Simulation summary

GLLB-SC gives CdGa4As4S in No. 160 a theoretical excess of the least direct gap over the band gap in GLLB-SC of 0.00 eV.